compound & space group & theory & formation enthalpy [eV per atom] \\
\hline
Cu2PbAs2 & I-42d & r2SCAN & 0.17 \\
Cu2Au2In3Sn & No. 25 & MACE-MPA-0 (machine-learned potential) & -0.08 \\
PbSiCl6 & Fm-3m & PET-MAD-S 1.6 (machine-learned potential) & -1.11 \\
Pb2ScBiO6 & No. 148 & RPA@r²SCAN & -1.78 \\